transition-state theory on r2SCAN+rVV10 run on clean Ru(0001), reaction Hf(NEtMe)4 → Hf(NEtMe)3* + NEtMe* (Hf(NEtMe)4 = tetrakis(ethylmethylamido)hafnium) at a full inhibitor layer of pyridine (bound by pyridine → pyridine*; 2.5 per nm²), 1.57 nm² surface unit cell, gas-phase pressure of 10 Pa (remark: not checked against measurements; an unconfirmed saddle; the inhibitors move aside, over an unknown barrier; with estimated vibrations) finished: log10 of the rate constant of the reaction from the adsorbed state in s⁻¹ (250 °C) = -1.5
transition-state theory on HSE06-D3(BJ)//r2SCAN+rVV10 run on Co native oxide surface model: wurtzite CoO(0001), 5.7 OH/nm², all bridging, reaction Ru(cymene)(chd) → Ru(cymene)* + chd (Ru(cymene)(chd) = (1,3-cyclohexadiene)(p-cymene)ruthenium), 1.40 nm² surface unit cell, gas-phase pressure of 10 Pa (remark: r2SCAN+rVV10 missed its lab check on sticking probabilities; a higher saddle may lie on the way; a lower path may exist; the saddle covers only part of the step; with estimated vibrations) finished: log10 of the rate constant of the reaction from the adsorbed state in s⁻¹ (250 °C) = -7.4
transition-state theory on optB88-vdW//r2SCAN+rVV10 run on OH-terminated α-cristobalite SiO₂(101) (single silanols, 4.9 OH/nm²), reaction O-H* + Ru(PhEt)(Et-chd) → O-Ru(Et-chd)(PhEt·H)* (Ru(PhEt)(Et-chd) = (1-ethyl-1,4-cyclohexadiene)(ethylbenzene)ruthenium), 1.63 nm² surface unit cell, gas-phase pressure of 10 Pa (remark: r2SCAN+rVV10 missed its lab check on sticking probabilities; a lower path may exist; with estimated vibrations) finished: log10 of the rate constant of the reaction from the adsorbed state in s⁻¹ (250 °C) = -3.8
transition-state theory on HSE06-D3(BJ)//r2SCAN+rVV10 run on amorphous Si3N4 with 4.3 NH2 and 4.3 NH per nm², carrying the product of Ru(PhEt)(Et-chd) → Ru(PhEt)* + Et-chd, reaction Ru(PhEt)* + H2 → RuH(PhEt·H)*, 1.16 nm² surface unit cell, gas-phase pressure of 10 Pa (remark: not checked against measurements; a lower path may exist; a spin crossing wasn't calculated; includes a rearrangement of the surface; its edge-sharing tetrahedra may be unusually reactive; one patch of a glass that a learned potential made; the precursor's own reaction is doubtful; the reference surface relaxed to a lower form; the slab has a lower form; the surface rearranged as it relaxed) finished: log10 of the rate constant of the reaction from the adsorbed state in s⁻¹ (250 °C) = 7.9